First-principles data

Crystal & Symmetry & System & Theory & Remark & Formation energy [eV/atom] \\
\hline
monoclinic ordered Ga$_{0.6}$Al$_{0.4}$P$_{0.2}$As$_{0.8}$ & Cm, No. 8 & - & r²SCAN & - & -0.5 \\
monoclinic Hf$_3$TaS$_2$Te$_5$Se & Pm, No. 6 & - & LDA & doubtful: it includes the strain energy of another functional's geometry & -0.9 \\
Cs2K2TeSe & Imma & - & WC & doubtful: it includes the strain energy of another functional's geometry & -1.1 \\
AlIn2Se3 & P1 & - & MACE-MPA-0+D3(BJ) (machine-learned potential) & - & -0.6 \\
rhombohedral Ba$_2$AuP & R3m, No. 160 & - & PBEsol & - & -0.8 \\
monoclinic ZnPSeS$_2$ & C2/m, No. 12 & freestanding sheet, 1-layer slab & r2SCAN+D3(BJ) & - & -0.5 \\
Pb2SnTeSe2 & Cm & - & OFR2 & doubtful: it includes the strain energy of another functional's geometry & -0.5 \\
B2 VRu & - & - & SOGGA & doubtful: it includes the strain energy of another functional's geometry & -0.2 \\
YZrZn2 & P4/mmm & - & PBEsol & - & -0.3 \\
Ca3In4O9 & R32 & - & SevenNet-0+D3(BJ) (machine-learned potential) & - & -2.2 \\
trigonal Rb$_2$HfF$_6$ & P$\bar{3}$m1, No. 164 & - & PET-MAD-S 1.6 (machine-learned potential) & - & -3.7 \\
In2SnGeTe4 & P2/m & - & mBEEF & doubtful: it includes the strain energy of another functional's geometry & -0.2 \\
rhombohedral Tl$_2$InTiCl$_6$ & R$\bar{3}$, No. 148 & - & vdW-DF & - & -1.7 \\
monoclinic Hf$_2$PtS$_2$Se$_4$ & Cm, No. 8 & - & PET-OMat-S (machine-learned potential) & doubtful: it includes the strain energy of another functional's geometry & -1.0 \\
monoclinic FeCo$_3$B$_4$ & Cm, No. 8 & - & RPA@PBEsol & doubtful: it includes the strain energy of another functional's geometry & -0.2 \\
tetragonal ordered CdSn$_{0.25}$Ge$_{0.75}$As$_2$ & I$\bar{4}$m2, No. 119 & - & PBEsol & - & 0.0 \\
trigonal InB$_2$P$_2$As & P3m1, No. 156 & - & HSE06 & doubtful: it includes the strain energy of another functional's geometry & 0.1 \\
Sc2PdAu & P4/mmm & - & MACE-MPA-0 (machine-learned potential) & - & -0.8 \\
tetragonal Sc$_3$CoAu$_2$ & P4/mmm, No. 123 & - & HSE06 & doubtful: it includes the strain energy of another functional's geometry & -0.7 \\
cubic ordered Ba$_{0.75}$Ca$_{0.25}$O & Pm$\bar{3}$m, No. 221 & - & r²SCAN & doubtful: two programs disagree under PBEsol & -2.8 \\
rhombohedral MgSnSi$_2$O$_6$ & R3, No. 146 & - & SevenNet-l3i5+D3(BJ) (machine-learned potential) & - & -2.4 \\
orthorhombic ordered Fe$_3$Ga$_2$Si$_{1.5}$Ge$_{2.5}$ & Amm2, No. 38 & - & HSE06 & doubtful: it includes the strain energy of another functional's geometry & 0.3 \\
monoclinic ZrSn$_4$S$_2$Se$_8$ & Cm, No. 8 & - & SevenNet-0+D3(BJ) (machine-learned potential) & - & -0.6 \\
BaPt2Zn4 & P42/mnm & - & r²SCAN & - & -0.6 \\